DFT-HSE06 run on alpha-alumina (R-3c, no. 167), complex of an Al vacancy defect and a C substitutional on Al, charge -1, spin 1/2, about C1 symmetry, nucleus: Al with 6 O at 1.89 to 1.95 Å, part of the defect, 5.84 Å from the atom with the most spin finished: e²qQ/h of ²⁷Al = 3.97 MHz, asymmetry parameter η = 0.01, ∫(ρ↑ − ρ↓) dV over the atom's Voronoi cell = 0.000 electrons